Computed values

We ran PBEsol ΔSCF on r2SCAN+rVV10 geometries on a surface Mo atom (bonded to 10 Mo, and to Si of the adsorbate; level with the adsorbate-free surface's top heavy atom) beside the adsorbed product of the step SiMe3(NMe2) → SiMe3* + NMe2* on bare Mo(110) (coverage 0.89 per nm²) (remark: its lab check passed, but had no case like this; the product may have lower forms) and found that its Mo 3d5/2 core-level binding energy relative to E$_{F}$ (calibrated against one experimental peak) is 227.58 eV and its Mo 3d5/2 CLS relative to the substrate component is -0.32 eV.